Calculated properties

cubic KOsCa2O6 [Fm-3m, cubic]
functional: DFT-PBE
volume: 15.3 Å³ per atom